DFT results

Compound; Symmetry; System; Functional; Result
KBaCoF6; R-3m; -; r²SCAN+U; magnetic moment per atom 0.00 Bohr magnetons per atom
monoclinic F5 Li1 Na4; C2/m; -; r²SCAN; volume 11.3 A^3/atom
monoclinic Cu3 Se2 Tl1; C2/m; -; r²SCAN+rVV10; formation energy from the elements -0.24 eV/atom
trigonal Br1 Co1 I1; P3m1; double counting: following, kelvin: 600; PBEsol+DMFT at 600 K with no U on the anions; proportion of states on the magnetic ions at the poorer edge of the DMFT band gap, defined as 0 if the gap is absent or set by a broad band 89 %
orthorhombic Ge4 Pd4 Yb3; Immm; -; PBE; formation energy from the elements -0.78 eV/atom
K2Ga3; I4/mmm; -; PBE; volume 28.7 A^3/atom
Ba3Ag2Zn2Sb4; P-3m1; -; HSE06; theoretical E_g 0.00 eV
orthorhombic Ag3 F6 Ni1; Pmma; -; r²SCAN+U; formation energy from the elements -1.48 eV/atom
triclinic Cs4 Cu1 O4; P-1; -; r²SCAN; "density 4.94 g/cm^3; decomposition energy ΔE_d (compound minus competing phases) 63 meV atom⁻¹; cohesive energy E_c 3.09 eV/atom"
hexagonal C1 Si3 V2 Zr3; P63/mcm; -; r²SCAN; density 5.84 g/cm^3
monoclinic Al1 Cl6 Lu1; C2; -; r²SCAN+rVV10; volume 25.1 A^3/atom
monoclinic Ag2 F7 Ti1; P21; -; r²SCAN+U; theoretical E_g 0.62 eV
CrOsO4; I41md; -; r²SCAN+U; "transport spin polarization for the optimal current direction 73 %; largest altermagnetic band splitting 0.75 eV; mean altermagnetic band splitting 0.148 eV; energy by which the lowest altermagnetic ordering is favored over its best non-AM competitor 21.3 meV per magnetic atom"
hexagonal Na1 O2 Sc1; P63/mmc; -; r²SCAN; bulk modulus B_0 116 GPa
cubic Ag1 Cr4 In1 Se8; F-43m; -; r²SCAN; volume 22.4 A^3/atom
orthorhombic Bi1 Ca1 Cl1 O2; Amm2; -; r²SCAN+rVV10; "density 5.40 g/cm^3; cohesive energy E_c 4.59 eV/atom"